Formula; Symmetry; Case; Method; Remark; Work function Φ [eV]
cobalt nitride Co8N; Fm-3m; (111)-oriented surface, thickness t = 16.4 Å; HISS; doubtful: this k-mesh is coarse for a metal; 4.7
Ti-Nb compound Ti8Nb; I4/mmm; (110)-oriented surface, thickness t = 18.4 Å; vdW-DF3-opt1; -; 4.3
Y-Ag-Sn compound YAgSn; P63mc; (10-10)-oriented surface, thickness t = 12.1 Å; WC; -; 4.3
Ta3Ag2; I4/mmm; (110) surface, 7.1 Å film; PBEsol; -; 4.6
Ag-Cu compound AgCu5; Amm2; (010)-oriented surface, thickness t = 6.6 Å; r2SCAN+D3(BJ); -; 4.3
Cr-Ir compound CrIr2; Cmcm; (001)-oriented surface, thickness t = 6.4 Å; HSE06; -; 5.3
Ca-Pt-Ag compound Ca4Pt3Ag; R-3m; (10-10)-oriented surface, thickness t = 7.1 Å; vdW-DF2; -; 3.5
Fe5Al4Si; P4/mmm; (110) surface, 6.0 Å film; r2SCAN; doubtful; 4.6
Hf4Zr2CN5(010) slab; C2/m; thickness t = 9.6 Å; SOGGA; -; 3.0
BaMn3As3; P63/m; (0001) surface, 10.2 Å film; PBEsol; -; 4.0
Eu-Cd-Sn compound EuCdSn; P63mc; (10-10)-oriented surface, thickness t = 16.9 Å; r2SCAN; -; 4.4
V-Mo compound V3Mo; Cmcm; (110)-oriented surface, thickness t = 9.8 Å; HSE06; -; 4.0